formula, system, method, remark, result
a-HfO2 substrate with 6.7 OH per nm² after the Ru(PhEt)(Et-chd) precursor has reacted with a surface O-H group to give bound O-Ru(PhEt)(Et-chd·H), "reaction Ru(PhEt)(Et-chd·H)* + H2 → RuH(PhEt)* + Et-chd·H2, 1.19 nm² periodic slab model", HSE06-D3(BJ)//r2SCAN+rVV10, not checked against measurements; a lower path may exist; one patch of a glass that a learned potential made; the precursor's own reaction is doubtful; the saddle may be that of another motion, ΔE‡ (from the adsorbed state) 1.02 eV; transition-state energy relative to the separated reactants 0.84 eV
amorphous SiO2 with 4.1 OH per nm², "reaction [C8H18O3P]* + Mo(CO)6 → [C8H18O3P]Mo(CO)5* + CO at a full inhibitor layer of octylphosphonic acid (bound by OctPO3H2 + OH* → PC8H18O3* + H2O; 4.1 per nm²), 1.45 nm² cell", HSE06-D3(BJ)//r2SCAN+rVV10, not checked against measurements; one patch of a glass that a learned potential made; the slab has a lower form, "reaction energy before product desorption, relative to the separated reactants 2.80 eV; reaction energy to the fully separated products, referenced to the separated reactants 2.44 eV"
Cu(111) (clean surface), "reaction [C3H2N2]H* + Ru(EtCp)2 → [C3H2N2]Ru(EtCp)* + EtCpH (Ru(EtCp)2 = bis(ethylcyclopentadienyl)ruthenium) at a full inhibitor layer of imidazole (bound by imidazole → C3H3N2* + ½ H2; 6.1 per nm²), less one molecule per cell,, 1.48 nm² supercell, gas pressure 10 Pa", transition-state theory on optB88-vdW//r2SCAN+rVV10, not checked against measurements; a higher saddle may lie on the way; a spectator ligand has slipped on or left its metal; an unconfirmed saddle; with estimated vibrations, "log10 of the first-order rate constant for reaction of the adsorbed species, in s⁻¹, at 250 °C -19.6"
bare TiN(100) surface, "reaction MoCl5 → MoCl4* + Cl* at a full inhibitor layer of 1,3-diisopropylimidazol-2-ylidene (bound by IiPr → C9H15N2* + ½ H2; 1.7 per nm²), less one molecule per cell,, 1.78 nm² supercell, gas pressure 10 Pa", transition-state theory on optB88-vdW//r2SCAN+rVV10, not checked against measurements; its electronic state is in doubt; with estimated vibrations, "Arrhenius activation energy for reaction from the adsorbed state (400 °C) 0.82 eV; log10 of the first-order rate constant for reaction of the adsorbed species, in s⁻¹, at 400 °C 7.0; log10 of the rate constant of the reverse reaction in s⁻¹ at 400 °C 5.9; log₁₀ of the forward reaction rate per surface site (s⁻¹) at 400 °C, back reaction ignored 4.1"